{"compound": "trigonal BrCu2Sb", "space_group": "P3m1", "method": "PET-OMat-S (machine-learned potential)", "lowest optical phonon at the zone centre (negative if imaginary) [cm⁻¹]": 38.96}
{"compound": "monoclinic Ge3Hf3N8", "space_group": "Pm", "method": "r²SCAN", "electron effective mass [m_e]": 0.29}